{"compound": "Nb4AlC3", "space_group": "P63/mmc", "system": "-0.75% biaxial strain in the (11-20) plane", "method": "DFT-PBE", "average volume per atom [Å^3/atom]": 12.9}
{"compound": "Br1 S3", "system": "two-dimensional crystal", "method": "DFT-PBEsol", "electron affinity (EA) [eV]": 5.08}